First-principles data

[r2SCAN] ScTiCu4Ga2 (P4/mmm): ρλ along the worst axis = 17.6 ×10⁻¹⁶ Ω m²
[r2SCAN] AgMnSeF2 (P4/mmm): Mn atomic magnetic moment μ(Mn) = 3.69 μ_B, Se atomic magnetic moment μ(Se) = -0.06 μ_B, F atomic magnetic moment μ(F) = 0.06 μ_B